Calculated properties

Crystal; Symmetry; System; Functional; Remark; Result; expt.
CuInTe₂; R3m; -; HSE06; -; calculated Eg 0.0 eV; CuInTe2 (chalcopyrite, I-42d): band gap 0.95 eV (298 K)
ordered In₀.₅Ga₁.₅NAs; Cmm2; neutral missing Ga atom (v_Ga) (site 2 of 2), 32-atom cell, from the pure elements; r2SCAN-L; doubtful: it includes the strain energy of another functional's geometry; formation enthalpy 0.7 eV; -
ordered Cu₂GeSe₂.₅S₀.₅; P1; -; r2SCAN; -; E_f -0.3 eV per atom; -
spinel MgGa₂O₄; -; -; HSE06; -; E_f -2.3 eV per atom; -
TiAlN₂(112̄0) surface; R3̄m; 8.7 Å film; MEAM (force field); -; surface energy γ 2.6 J m⁻²; -
MnFe₃Zn₂Al₂; Fmmm; -; r2SCAN; -; calculated Eg 0.0 eV; -
ordered In₀.₂Ga₀.₂Al₀.₆Sb; P1; substitutional Tl on the Al site (Tl_Al) (site 3 of 3), 1 in 9; mBJ; -; "calculated width of the largest electronic gap close to EF 0.993 eV; calculated HOMO-LUMO gap 0.993 eV"; -
ordered Mg₀.₂₅Hg₀.₂₅Zn₀.₅Se; Cm; -; vdW-DF-C09; -; hole effective mass mh* harmonically averaged over directions 0.359 m0; -
ZrAuIn(101̄0) surface; P6̄2m; 18.7 Å film; r2SCAN+SOC; -; electronic density of states near the Fermi level (within about 0.2 eV) 0.586 states/eV per atom; -
SbS₂; C2/m; substitutional Bi on the Sb site (Bi_Sb) (site 2 of 2), 1 in 12; r2SCAN+D3(BJ)-ATM; -; substitutional energy -0.3 eV; -
CoC₄N₆; P4₂/mnm; -; HSEsol; -; calculated Eg 3.7 eV; -
RbLiCdS₂; C2/m; -; HLE16; -; calculated Eg (direct) 3.287 eV; -
Ca₃Au₂AgIn₃(101̄0) surface; P6̄2m; 6.8 Å film; r2SCAN; -; "average nearest-neighbour interatomic distance 2.925 Å; slab thickness d between the centres of the outermost atoms 5.295 Å; minimum atomic pair distance r_min 2.853 Å"; -
MoS₂Cl₃; P2₁/c; -; PBEsol+DMFT; -; "largest paramagnetic-state d-shell local moment at long times 0.040 μ_B; maximum instantaneous local moment of a d shell 1.689 μ_B"; -
ordered Ga₀.₂Al₀.₈N; Cm; neutral F in an interstitial position (Fᵢ), 50-atom cell; r2SCAN; doubtful; "M_tot per cell 0.296 μ_B; maximum local spin moment 0.041 μ_B"; -
BaLa5Sb6; C2/m; (010) surface, 13.9 Å film; BLYP; doubtful: it includes the strain energy of another functional's geometry; surface energy γ 0.7 J m⁻²; -
Zr₂TiN₂; C2/m; neutral missing N atom (v_N) (next to 2 Ti and 4 Zr), 30-atom cell, from the pure elements; HSE06; doubtful: it includes the strain energy of another functional's geometry; formation enthalpy 4.1 eV; -
ordered AlAs₀.₅Sb₀.₅; Cm; substitutional Te on the Sb site (Te_Sb) (site 2 of 3), 1 in 8; r2SCAN+rVV10; doubtful; electronic density of states near the Fermi level (within about 0.4 eV) 0.243 states/eV per atom; -
Sn₂Ge₂Si₃C; Pm; -; PBEsol; -; "electronic density of states near the Fermi level (within about 0.4 eV) 0.139 states/eV per atom; excess enthalpy over a mechanical mixture of R3m Ge₄Si₃C and R3m Sn₄Si₃C 20.50 meV per atom"; -
KCaCl3; Cmcm; Sr substituting for Ca, 1 in 6; MACE-MPA-0 (machine-learned potential); -; substitutional energy -0.1 eV; -
YPdAl₅; P4/mmm; -; r2SCAN+SOC; -; electronic density of states near the Fermi level (within about 0.4 eV) 0.283 states/eV per atom; -
Y₄ZnGa₃(100) surface; Imm2; 6.0 Å film; PET-OMAD-S (machine-learned potential); -; surface energy γ 1.1 J m⁻²; -
Y₂Ga₂Se; R3̄m; -; PBEsol; without LO-TO splitting; maximum zone-center phonon frequency (no LO-TO splitting) 271 1/cm; -
ordered Cs₀.₅K₀.₅ZnAs(112̄0) surface; P3̄m1; 6.3 Å film; r2SCAN; -; electron affinity (EA) 2.5 eV; -